Task: estimate the r²SCAN result for the La_Ta defect in Al1 C1 Ta2 in P63/mmc, No. 194.
Answer: magnetic moment of La 0 μB, relaxation volume 17.2 Å³, shortest La-C distance 2.49 Å, shortest La-Al distance 2.92 Å and shortest La-Ta distance 3.16 Å

Q: What does optB88-vdW//rev-vdW-DF2 give for the reaction Mo(N(CH3)2)4(NH3)* → Mo(N(CH3)2)3(NH3)* + N(CH3)2* on Mo/N-terminated β-Mo2N(001) (remark: the same calculation in rev-vdW-DF2 missed its lab check; only an estimate, as no saddle converged)?
A: The activation barrier from the adsorbed reactant is 0.22 eV.

Q: What does r²SCAN give for Ce on Al's site in wurtzite AlN in P63mc (neutral, 1 unpaired electron)?
A: The on-site force constant of Ce (softest direction) is 21.0 eV/Å², the on-site force constant of Ce (intermediate direction) is 21.5 eV/Å² and the on-site force constant of Ce (stiffest direction) is 21.5 eV/Å².

Q: What does DD-PBE0 on HSE06 geometries give for a Cd_Ga-S_N pair in Ga1 N1 (charge +1, spin 1/2, about C1 symmetry, nucleus: Ga with 4 N at 1.94 Å, 1.94 Å from the atom with the most spin)?
A: The quadrupole coupling eQVzz/h of ⁶⁹Ga is 9.11 MHz and the net spin on the atom (in its Voronoi cell) is -0.004 electrons.

Task: estimate the HSE06-D3(BJ)//r2SCAN+rVV10 with a CCSD(T) cluster correction result for the etch step (*O)3Si(OH) + HF(g) + NH3(g) → (*O)3SiF + H2O(g) + NH3(g) (HF replacing OH, with NH3 as the proton's relay) on α-quartz SiO2(10-10) with 7.6 vicinal silanols per nm² (simulation cell of 1.31 nm²) (remark: r2SCAN+rVV10 missed its lab check on barriers; a higher saddle may lie on the way; the saddle covers only a later part of the step; the saddle covers only part of the step).
Answer: reverse barrier (from the adsorbed products) 0.82 eV

Task: estimate the r²SCAN result for an O atom (bonded to 4 Zn; 2.82 Å from the defect) at an O vacancy holding two H (charge +2; as one H on metal and a hydroxyl; the missing O was bonded to 1 Ga and 3 Zn; nearest metals Ga at 1.7 Å, Zn at 2.1 Å, Zn at 2.3 Å, Zn at 2.9 Å and Ga at 3.4 Å) in amorphous Ga-Zn oxide (Ga:Zn = 1:2) (remark: such values missed their lab check; a learned potential made the glass; the sign means little, as η is near 1).
Answer: quadrupole coupling C_Q of ¹⁷O 1.22 MHz and field-gradient asymmetry η 1

Task: estimate the r²SCAN result for interstitial H near the interface of HfO2 on Ge(001) (1.2 Å into the Ge from interface 2, the lower (001) face of Ge against HfO2, bonded to 1 O at charge +1, bonded to 1 O at charge -1, Fermi level at the VBM of Ge, against H2 molecules) (remark: one site in one model; includes a wider rearrangement of the stack; not checked against measurements).
Answer: formation energy (charge 0) 0.64 eV

Task: estimate the r²SCAN result for a single Cl atom inserted into amorphous Ta75Si25 (in a single cell, at the most stable site, nearest Ta atoms at 2.39, 2.44, 2.51, 2.51, 2.60, 2.80 Å, bare DFT energy without ZPE) (remark: not checked against measurements; a most stable site has a host atom moved to another place, and a lower one may have been missed; a learned potential made the glass).
Answer: solution energy at the most stable site (per atom, from Cl2 gas) 0.97 eV

Q: What does PBEsol on r2SCAN geometries give for vacancy-mediated iron diffusion in C1 Ti1 in Fm-3m, No. 225 (replacing titanium, with a titanium-site vacancy as its partner) (remark: not checked against measurements; an upper bound; a lower path may be missing; activation energies built on it missed their lab check)?
A: The migration barrier (in all three dimensions) is 6.39 eV and the top of the highest hop in which the guest moves (above the lowest guest-vacancy pair) is 6.27 eV.

Task: estimate the DD-PBE0 on HSE06 geometries result for a C_Al-La_Al pair in alpha-Al2O3 in R-3c, No. 167 (charge +2, spin 1/2, about C1 symmetry, nucleus: C with 3 O at 1.28 to 1.30 Å, part of the defect, 2.64 Å from the atom with the most spin).
Answer: isotropic ¹³C hyperfine coupling a 0.08 MHz, axial ¹³C hyperfine coupling b (A∥ = a + 2b) 0.69 MHz and net spin on the atom (in its Voronoi cell) -0.001 electrons

Task: estimate the ωB97X-D3(BJ) result for the reactant complex of the gas-phase oxidative addition IrCp(CO) + HBr → IrHCpBr(CO) (S = 1).
Answer: Br-H distance (bond that the reaction breaks) 1.68 Å, Br-H Mayer bond order (bond that the reaction breaks) 0.50, Ir-Br distance (bond that the reaction forms) 3.30 Å, Ir-Br Mayer bond order (bond that the reaction forms) 0.18, Ir-H distance (bond that the reaction forms) 1.75 Å and Ir-H Mayer bond order (bond that the reaction forms) 0.46

Task: estimate the r2SCAN+rVV10 result for (Ca, Nb)-codoped t-ZrO2 (P42/nmc) with dopants on 6.25% and 12.5% of cation sites, respectively (fully relaxed, single Zr26Nb4Ca2O64 SQS).
Answer: volume per cation site 33.88 Å³

Q: What does r²SCAN give for a Ga atom (bonded to 5 O; 3.42 Å from the defect) at an O vacancy holding one H (charge -1; as H on metal; the missing O was bonded to 3 Ga; nearest metals Ga at 1.4 Å, Ga at 1.5 Å, Ga at 2.6 Å, Ga at 2.8 Å and Ga at 3.4 Å) in amorphous-phase Ga2O3 (remark: not checked against measurements; a learned potential made the glass; the structure isn't a minimum in HSE06; metals trap two of the electrons; without the cell's charged background, about 0.2 eV higher per unit of positive charge; with the core hole its sign may differ)?
A: The initial-state Ga 1s binding-energy shift (relative to its element's mean in the defect-free film) is -0.26 eV and the initial-state Ga 1s binding-energy shift (relative to the same atom without the defect) is -0.09 eV.

Q: What does r²SCAN give for a Zn atom (bonded to 4 O; 3.92 Å from the defect) at an O vacancy holding two H (charge 0; as two H on metals; the missing O was bonded to 2 In, 1 Ga and 1 Zn; nearest metals Zn at 2.1 Å, Ga at 2.1 Å, In at 2.2 Å, In at 2.3 Å and In at 3.4 Å) in amorphous 5:1:3 indium-gallium-zinc oxide (remark: not checked against measurements; a learned potential made the glass; with the core hole its sign may differ)?
A: The initial-state Zn 1s binding-energy shift (relative to its element's mean in the defect-free film) is -0.32 eV and the initial-state Zn 1s binding-energy shift (relative to the same atom without the defect) is -0.07 eV.

Task: estimate the r²SCAN result for the Ca_Nb defect in N1 Nb1 in P-6m2, No. 187 (remark: not checked against measurements; a structure wasn't relaxed in its final electronic state).
Answer: solution energy (against bulk Ca and bulk Nb) 2.57 eV

Task: estimate the G0W0@ωB97X-D3(BJ)//ωB97X-D3(BJ) result for gaseous ZrMe3 (name: trimethylzirconium) (remark: not checked against measurements).
Answer: binding energy of occupied level 1 (counted from the highest, with levels of like energy grouped) 6.6 eV, binding energy of occupied level 2 (counted from the highest, with levels of like energy grouped) 9.4 eV, binding energy of occupied level 3 (counted from the highest, with levels of like energy grouped) 10.0 eV, binding energy of occupied level 4 (counted from the highest, with levels of like energy grouped) 13.5 eV, binding energy of occupied level 5 (counted from the highest, with levels of like energy grouped) 13.7 eV and binding energy of occupied level 6 (counted from the highest, with levels of like energy grouped) 21.3 eV